Calculated properties

crystal; symmetry; case; theory; remark; result
PtPdTe3S; -; Au substituting for Pt in a sheet, 1 in 4; HSE06; -; density of states within about 0.4 eV of the Fermi level 0.324 states/eV per atom
tetragonal Mg3Ge2; P4_32_12; Si_Ge center, 1 in 16; r2SCAN; -; density of states within about 0.4 eV of the Fermi level 0.263 states/eV per atom
YTi2Rh3; P4/mmm; -; r2SCAN; -; density of states within about 0.4 eV of the Fermi level 0.702 states/eV per atom
Cu2HgGeS2Se2; Fmm2; (110) surface, 14.0 Å film; r2SCAN; -; calculated band gap 0.00 eV
tetragonal Si3GeS8; I-42m; -; MACE-MPA-0+D3(BJ) (machine-learned potential); -; bulk modulus 27 GPa
Pd3Au3Cu2; Immm; (100) surface, 3.9 Å film; HSE12; -; calculated band gap 0.00 eV
CrRh3; Pm-3m; -; r2SCAN; -; "lattice constant a 3.785 Å; density 11.04 g/cm³; mean distance to the nearest neighbour 2.677 Å; shortest distance between two atoms 2.677 Å"
RuIr; P-6m2; Ni substituting for Ir (next to 12 Ir), 25% Ni; r2SCAN; doubtful: the average over energy may be far from the value at the Fermi level itself, and can even change the other way; density of states within about 0.4 eV of the Fermi level 0.952 states/eV per atom